When a free pair of neutral cadmium and bismuth atoms (state: lowest found, energy reference: free atoms) is calculated with scalar-relativistic r²SCAN (remark: not checked against measurements), the interaction energy (0.9 Å apart) is 544.8 eV, the interaction energy (1 Å apart) is 348.6 eV and the interaction energy (1.1 Å apart) is 225.3 eV. When a free pair of neutral chromium and tantalum atoms (state: lowest found, energy reference: free atoms) is calculated with scalar-relativistic MP2 (remark: not checked against measurements; lacks spin-orbit coupling, which matters here; less sure, as one determinant describes the pair poorly), the interaction energy (1.8 Å apart) is -0.383 eV and the interaction energy (2 Å apart) is 0.042 eV. When a free pair of neutral chlorine and manganese atoms (state: lowest found, energy reference: free atoms) is calculated with scalar-relativistic ωB97M-V (remark: not checked against measurements), the interaction energy (0.5 Å apart) is 851.2 eV, the interaction energy (0.6 Å apart) is 497.5 eV, the interaction energy (0.7 Å apart) is 292.8 eV, the interaction energy (0.8 Å apart) is 169.0 eV, the interaction energy (0.9 Å apart) is 102.1 eV and the interaction energy (1 Å apart) is 65.77 eV. When a free pair of neutral germanium and lanthanum atoms (state: lowest found, energy reference: free atoms) is calculated with scalar-relativistic PBE0 (remark: not checked against measurements), the interaction energy (0.7 Å apart) is 842.4 eV, the interaction energy (0.8 Å apart) is 506.5 eV, the interaction energy (0.9 Å apart) is 311.9 eV, the interaction energy (1 Å apart) is 200.7 eV, the interaction energy (1.1 Å apart) is 133.5 eV and the interaction energy (1.2 Å apart) is 89.93 eV. We ran scalar-relativistic r²SCAN on a free pair of neutral silver and iridium atoms (state: lowest found, energy reference: free atoms) (remark: not checked against measurements) and found that its interaction energy (0.9 Å apart) is 433.2 eV and its interaction energy (1 Å apart) is 266.3 eV. When a free pair of neutral oxygen and tin atoms (state: lowest found, energy reference: free atoms) is calculated with scalar-relativistic r²SCAN (remark: not checked against measurements), the interaction energy (0.2 Å apart) is 7493.3 eV, the interaction energy (0.25 Å apart) is 4627.0 eV, the interaction energy (0.3 Å apart) is 3032.0 eV, the interaction energy (0.35 Å apart) is 2099.6 eV, the interaction energy (0.4 Å apart) is 1514.3 eV and the interaction energy (0.45 Å apart) is 1110.3 eV. We ran scalar-relativistic LDA on a free pair of neutral manganese atoms (state: lowest found, energy reference: free atoms) (remark: not checked against measurements) and found that its interaction energy (0.5 Å apart) is 1066.3 eV, its interaction energy (0.6 Å apart) is 530.9 eV, its interaction energy (0.7 Å apart) is 280.2 eV, its interaction energy (0.8 Å apart) is 155.9 eV, its interaction energy (0.9 Å apart) is 88.02 eV and its interaction energy (1 Å apart) is 48.45 eV. We ran scalar-relativistic CCSD(T) on a free pair of neutral lithium and tungsten atoms (state: lowest found, energy reference: free atoms) (remark: not checked against measurements; lacks spin-orbit coupling, which matters here) and found that its interaction energy (1.3 Å apart) is 8.130 eV, its interaction energy (1.4 Å apart) is 5.628 eV, its interaction energy (1.5 Å apart) is 4.168 eV, its interaction energy (1.8 Å apart) is 0.562 eV and its interaction energy (2 Å apart) is -0.631 eV. When a free pair of neutral argon and lutetium atoms (state: lowest found, energy reference: free atoms) is calculated with scalar-relativistic CCSD(T) (remark: not checked against measurements; less sure, as one determinant describes the pair poorly), the interaction energy (3 Å apart) is 0.254 eV, the interaction energy (3.25 Å apart) is 0.142 eV and the interaction energy (3.5 Å apart) is 0.079 eV. We ran scalar-relativistic MP2 on an isolated pair of neutral Cr and Nb atoms (lowest electronic state found, relative to the separate atoms) (remark: not checked against measurements; far from CCSD(T), as second order isn't enough) and found that its interaction energy (1.2 Å apart) is 25.01 eV, its interaction energy (1.3 Å apart) is 9.034 eV and its interaction energy (2 Å apart) is -0.311 eV. We ran scalar-relativistic CCSD(T) on a free pair of neutral iridium and lead atoms (state: lowest found, energy reference: free atoms) (remark: not checked against measurements; lacks spin-orbit coupling, which matters here; less sure, as one determinant describes the pair poorly) and found that its interaction energy (2.4 Å apart) is -3.263 eV. When an isolated pair of neutral B and Ne atoms (lowest electronic state found, relative to the separate atoms) is calculated with scalar-relativistic LDA (remark: not checked against measurements), the interaction energy (0.6 Å apart) is 85.75 eV, the interaction energy (0.7 Å apart) is 47.34 eV, the interaction energy (0.8 Å apart) is 26.66 eV, the interaction energy (0.9 Å apart) is 15.46 eV, the interaction energy (1 Å apart) is 9.301 eV and the interaction energy (1.1 Å apart) is 5.861 eV. We ran scalar-relativistic MP2 on a free pair of neutral lithium and indium atoms (state: lowest found, energy reference: free atoms) (remark: not checked against measurements) and found that its interaction energy (0.35 Å apart) is 862.9 eV, its interaction energy (0.4 Å apart) is 609.3 eV, its interaction energy (0.45 Å apart) is 443.8 eV, its interaction energy (0.5 Å apart) is 332.9 eV, its interaction energy (0.6 Å apart) is 200.3 eV and its interaction energy (0.7 Å apart) is 125.6 eV. We ran scalar-relativistic Hartree-Fock on an isolated pair of neutral Al and Cl atoms (lowest electronic state found, relative to the separate atoms) (remark: not checked against measurements) and found that its interaction energy (1.5 Å apart) is 4.143 eV, its interaction energy (1.6 Å apart) is 0.774 eV and its interaction energy (1.8 Å apart) is -2.680 eV. When a free pair of neutral magnesium and iron atoms (state: lowest found, energy reference: free atoms) is calculated with scalar-relativistic LDA (remark: not checked against measurements), the interaction energy (0.15 Å apart) is 10616.0 eV, the interaction energy (0.2 Å apart) is 6045.6 eV, the interaction energy (0.25 Å apart) is 3820.6 eV, the interaction energy (0.3 Å apart) is 2574.5 eV, the interaction energy (0.35 Å apart) is 1733.3 eV and the interaction energy (0.4 Å apart) is 1195.7 eV. When a free pair of neutral carbon and copper atoms (state: lowest found, energy reference: free atoms) is calculated with scalar-relativistic ωB97M-V (remark: not checked against measurements), the interaction energy (0.4 Å apart) is 704.2 eV, the interaction energy (0.45 Å apart) is 508.4 eV, the interaction energy (0.5 Å apart) is 363.2 eV, the interaction energy (0.6 Å apart) is 187.8 eV, the interaction energy (0.7 Å apart) is 102.1 eV and the interaction energy (0.8 Å apart) is 58.24 eV.